Calculated properties

crystal & case & method & remark & infrared intensity I$_⊥$ (per cell, field perpendicular to the surface plane) [km/mol] \\
\hline
α-cristobalite SiO$_2$(101) with a single-silanol density of 4.9 nm⁻² & band of the Si-O stretch of OH bonded to Si (mixed with the motion of the slab's own bonds; 3 modes per cell) at the reacting site after the step Y-O-H* + HfCl4 → Y-O-HfCl3* + HCl (earlier: YCp3 binds at O-H and loses Cp as CpH, then H2O replaces the grafted group's Cp with OH, releasing CpH (twice)), in-plane cell area of 1.6 nm² & r2SCAN+rVV10 & not checked against measurements; one OH had gained or lost an atom beforehand, which the equation doesn't show; the product may have lower forms & 240 \\